[DFT-r2SCAN] Ac2Hg3O6 in C2/m: nearest-neighbour Hg–O distance = 1.97 Å, nearest-neighbour Ac–O distance = 2.48 Å
[r²SCAN+rVV10] triclinic C10H14B2Cl4N2O4Pt in P-1: nearest-neighbour H–O distance = 0.97 Å, nearest-neighbour N–H distance = 1.03 Å, nearest-neighbour H–C distance = 1.08 Å, nearest-neighbour B–O distance = 1.36 Å, NN C–C separation = 1.38 Å, nearest-neighbour H–Cl distance = 2.22 Å
[DFT-r2SCAN] Zr8MnGa2 in Immm: nearest-neighbour Zr–Mn distance = 2.53 Å, NN Zr–Zr separation = 2.99 Å, nearest-neighbour Zr–Ga distance = 3.00 Å
[DFT-r2SCAN] monoclinic Ti2PdAu6 in C2/m: NN Au–Au separation = 2.76 Å, nearest-neighbour Ti–Au distance = 2.80 Å, nearest-neighbour Pd–Au distance = 2.82 Å